Calculated properties

According to PBE, Au<sub>3</sub>Ag<sub>5</sub> in Pm has a ΔH<sub>f</sub> of -0.03 eV per atom.
According to HSE06, zinc-blende GaAs in F-43m (biaxial ε<sub>∥</sub> = -0.75%, (001) plane) has a computed E<sub>gap</sub> of 1.08 eV. Experimentally, unstrained GaAs (cubic, F-43m) has a band gap of 1.4 eV (298 K).
According to MACE-MPA-0 (machine-learned potential), K<sub>4</sub>SnO<sub>4</sub> in P-1 (biaxial ε<sub>∥</sub> = -0.5%, (001) plane) has a strain energy of 0.171 meV per atom and a mean in-plane stress σ<sub>∥</sub> (positive = tensile) of -0.259 GPa.
At the PBEsol level, TaNbTiN<sub>3</sub> in P-62c shows a ΔH<sub>f</sub> of -1.50 eV per atom.
According to PET-MAD-S 1.6 (machine-learned potential), K2NiF4-type K<sub>2</sub>MgF<sub>4</sub> has a bulk modulus B of 54 GPa.
According to GW (G₀W₀@PBE), Al<sub>3</sub>SbAs<sub>2</sub> in I-4m2 has a computed E<sub>g</sub>^dir of 1.981 eV.
According to HSE06, CsK<sub>2</sub>ScV<sub>2</sub>O<sub>8</sub> in P-3m1 (uniaxially strained by -3% along [11-20]) has a computed E<sub>gap</sub> of 4.59 eV.
According to PBE+U, Cs<sub>2</sub>NiP<sub>2</sub>O<sub>7</sub> in Cc has a magnetization M of 0.17 Bohr magnetons per atom.
At the LDA level, ordered Mg<sub>0.4</sub>Zn<sub>0.6</sub>O in I-4m2 (at 6 GPa) shows an average volume per atom of 11.2 A^3/atom.
According to Tersoff (force field), Ge in P4<sub>3</sub>2<sub>1</sub>2 has a VRH shear modulus G of 22.03 GPa, an E<sub>VRH</sub> of 54.13 GPa, an energy relative to the lonsdaleite phase of 484.7 meV per atom, a Poisson's ratio from the Hill-averaged bulk and shear moduli of 0.229, a calculated Vickers hardness (empirical relation) of 3.326 GPa and an aggregate compressional wave velocity V<sub>P</sub> of 3.363 km/s. Experiment gives Ge (Fd-3m) a shear modulus of 52 GPa (300 K, sqrt(C44(C11-C12)/2) from single-crystal constants), a Young's modulus of 130 GPa, a Poisson's ratio of 0.28 and a longitudinal speed of sound of 5400 m/s. Experiment gives Ge (diamond, Fd-3m) a Vickers hardness of 780 kgf/mm².
At the GFN1-xTB (tight binding) level, PbSe in Cmcm (-1.2% uniaxial strain along [100]) (remark: doubtful: it relaxed to a cell whose proportions differ from the given one's by over 8%) shows a minimum optical phonon frequency ω<sub>min</sub> at the Γ point (imaginary modes negative) of 20.98 cm-1.
At the r2SCAN level, Fe<sub>5</sub>Pd<sub>2</sub>PtNi<sub>2</sub> in P4mm shows a density of states N(E) averaged over approximately E<sub>F</sub> ± 0.2 eV of 0.672 states/eV per atom, a spin polarization around the Fermi energy of -59.61 % and a maximum site-projected spin moment of 3.228 μB.
According to optB88-vdW, WS<sub>3</sub> in Pm-3m (+4.5% biaxial (001) strain at constant perpendicular cell length) has a strain energy of 68.30 meV per atom and a mean in-plane stress σ<sub>∥</sub> (positive = tensile) of 8.377 GPa.
According to MACE-MPA-0 (machine-learned potential), Mg<sub>2</sub>ZnO<sub>3</sub> in P-3m1 (biaxial ε<sub>∥</sub> = -2.4%, (0001) plane) has a strain energy of 12.77 meV per atom and a mean in-plane stress σ<sub>∥</sub> (positive = tensile) of -8.961 GPa.
At the HSE06@PBE level, MgZn<sub>5</sub>S<sub>6</sub> in Cm shows a computed E<sub>g</sub>^dir of 3.325 eV.
According to LDA, MnFeTe<sub>2</sub> in P-3m1 (uniaxially strained by +1% along [0001]) (remark: doubtful) has a density of states N(E) averaged over approximately E<sub>F</sub> ± 0.2 eV of 0.634 states/eV per atom and a spin polarization around the Fermi energy of 1.05 %.
According to PBEsol, ordered Zr<sub>0.5</sub>Ti<sub>0.5</sub>Si in Pmn2<sub>1</sub> has a density of states N(E) averaged over approximately E<sub>F</sub> ± 0.2 eV of 0.302 states/eV per atom.
At the PBE+U level, RbNa<sub>7</sub>Co<sub>2</sub>O<sub>6</sub> in C2/m shows a maximum site-projected spin moment of 2.560 μB.
At the LDA level, ordered Ge<sub>0.125</sub>Si<sub>0.875</sub> in R3m (biaxial ε<sub>∥</sub> = -2%, (0001) plane) shows a lattice constant a of 3.769 Å, a cell parameter along the c axis of 37.99 Å, a ρ of 2.870 g cm⁻³, an average nearest-neighbor distance ⟨d<sub>NN</sub>⟩ of 2.324 Å, a min. Ge–1NN distance of 2.336 Å and a longest center-to-vertex distance in the Ge coordination polyhedron of 2.380 Å.
At the PET-OMAD-S+D3(BJ) (machine-learned potential) level, NaLaTi<sub>2</sub>O<sub>6</sub> in P4/mmm (uniaxially strained by -1.6% along [110]) shows an average volume per atom of 11.3 A^3/atom.
At the PBEsol level, pyrochlore In<sub>2</sub>Mn<sub>2</sub>O<sub>7</sub> (ferromagnetic) shows a maximum site-projected spin moment of 2.760 μB.
At the LDA level, Mg2CdZnSe4 in Pm (remark: doubtful: it includes the strain energy of another functional's geometry) shows a ΔH<sub>f</sub> of -0.90 eV per atom.
According to vdW-DF-C09, NiTa2O6 in P-1 (remark: doubtful: it includes the strain energy of another functional's geometry) has a ΔH<sub>f</sub> of -2.47 eV per atom.
At the PET-OMAD-S (machine-learned potential) level, Ge<sub>2</sub>Si<sub>5</sub> in R3m shows an average volume per atom of 20.7 A^3/atom.